Computed values

crystal, space group, case, theory, formation energy [eV]
SnPtSSe3, P3m1, "neutral S vacancy, 24-atom cell, from the pure elements", PBE+D3(BJ), 1.7